Calculated properties

According to ωB97M-V/SMD//B3LYP-D4 with no outer waters, the aqueous [MnF(OH)(H2O)4] complex (oct., spin mult. 6) has an intrinsic atomic orbital charge on Mn of 1.43 e, an intrinsic atomic orbital charge on the F ligand of -0.85 e, a mean intrinsic atomic orbital charge per water ligand of 0.06 e, an intrinsic atomic orbital charge on the hydroxide ligand of -0.82 e, an intrinsic atomic orbital charge on the most positive H of 0.425 e and a spin population on Mn of 4.79. According to ωB97M-V/SMD//B3LYP-D4 with no outer waters, the aqueous species MnCl3(OH)²⁻ (tetrahedral, sextet) has an intrinsic atomic orbital charge on Mn of 1.28 e, a mean intrinsic atomic orbital charge per Cl ligand of -0.82 e, an intrinsic atomic orbital charge on the hydroxide ligand of -0.81 e, an intrinsic atomic orbital charge on the most positive H of 0.365 e and a spin population on Mn of 4.74. At the ωB97M-V/SMD//B3LYP-D4 with no outer waters level, [Mn(CH2N5)(H2O)5]⁺ in aqueous solution (octahedral, sextet, ligand bound by 1 ring N; ligand, in any protonation state: 5-aminotetrazolate) shows an intrinsic atomic orbital charge on Mn of 1.46 e, an intrinsic atomic orbital charge on the 5-aminotetrazolate ligand of -0.78 e, a mean intrinsic atomic orbital charge per water ligand of 0.06 e, an intrinsic atomic orbital charge on the most positive H of 0.436 e and a spin population on Mn of 4.80. According to ωB97M-V/SMD//B3LYP-D4 with no outer waters, [Mn(C5H7O2)(H2O)4]⁺ in aqueous solution (octahedral, sextet, ligand bound by 2 carbonyl O; ligand, in any protonation state: acetylacetonate) has an intrinsic atomic orbital charge on Mn of 1.44 e, an intrinsic atomic orbital charge on the acetylacetonate ligand of -0.75 e, a mean intrinsic atomic orbital charge per water ligand of 0.08 e, an intrinsic atomic orbital charge on the most positive H of 0.432 e and a spin population on Mn of 4.79. According to ωB97M-V/SMD//B3LYP-D4 with no outer waters, [MnCl(H2O)5]⁺ in aqueous solution (oct., spin mult. 6) has an intrinsic atomic orbital charge on Mn of 1.42 e, an intrinsic atomic orbital charge on the Cl ligand of -0.80 e, a mean intrinsic atomic orbital charge per water ligand of 0.08 e, an intrinsic atomic orbital charge on the most positive H of 0.431 e and a spin population on Mn of 4.80.